Simulation summary

- Cd<sub>2</sub>SO [P4/mmm], +0.5% biaxial strain in the (110) plane: DFT (PBEsol) density of states within about 0.2 eV of the Fermi level 0.014 states/eV per atom, energy relative to the unstrained cell 0.441 meV/atom, mean in-plane stress, positive in tension 0.856 GPa
- NiSi [Pmmn], -2.25% uniaxial strain along [100]: DFT (r2SCAN) density of states within about 0.2 eV of the Fermi level 0.250 states/eV per atom, mean Fermi velocity 6.016 10⁵ m/s, energy relative to the unstrained cell 1.705 meV/atom, uniaxial stress, positive in tension -1.856 GPa
- Nb<sub>3</sub>Sn [Pm-3m], at 6 GPa: DFT-LDA density of states within about 0.2 eV of the Fermi level 0.991 states/eV per atom, mean Fermi velocity 3.152 10⁵ m/s
- LaPt<sub>5</sub> [P6/mmm]: AM05 density of states within about 0.2 eV of the Fermi level 0.717 states/eV per atom